Simulation summary

1. a-Al2O3 slab with 7.2 surface OH per nm², reaction [C6H6N]* + Mo(cht)(CO)3 → [C6H6N]Mo(cht)(CO)2* + CO (Mo(cht)(CO)3 = tricarbonyl(cycloheptatriene)molybdenum) at a full inhibitor layer of aniline (bound by aniline + OH* → C6H6N* + H2O; 4.5 per nm²), less one molecule per cell,, 1.11 nm² surface unit cell, gas-phase pressure of 10 Pa: transition-state theory on rev-vdW-DF2//r2SCAN+rVV10 (remark: not checked against measurements; a spectator ligand has slipped on or left its metal; from a constrained structure, not a true saddle; one patch of a glass that a learned potential made; the slab has a lower form; with estimated vibrations) Arrhenius activation energy of the surface reaction starting from the adsorbed state at 250 °C 2.39 eV, decadic logarithm of the rate coefficient in s⁻¹ for reaction out of the adsorbed state at 250 °C -11.2, log10 of the reaction probability per impingement at T = 250 °C -24.3